{"compound": "AgZnNiF6 (silver zinc nickel fluoride)", "space_group": "C2/c", "method": "r2SCAN+U", "electron mass (at 25° from [101]) [m_e]": 1.3, "electron mass (at 8° from [10−1]) [m_e]": 4.0, "electron mass (along b) [m_e]": 10}